* ClF3 adsorbed on bare amorphous InGaZnO4, coverage 0.86 per nm², intact: r2SCAN+rVV10 (remark: partly dissociated, with a bond stretched by over 18%; one small patch, and a learned potential made the glass; at best metastable, as a reacted form is lower in r2SCAN+rVV10) shortest bond from adsorbate F to surface Zn 1.97 Å, largest change in Cl-F bond length on adsorption 0.332 Å
* atomic F adsorbed on bare wurtzite ZnO(10-10), coverage 0.75 per nm²: r2SCAN+rVV10 (remark: a self-trapped state could be lower; the gap nearly closes, so it's sensitive to the cell and method) shortest bond from adsorbate F to surface Zn 1.99 Å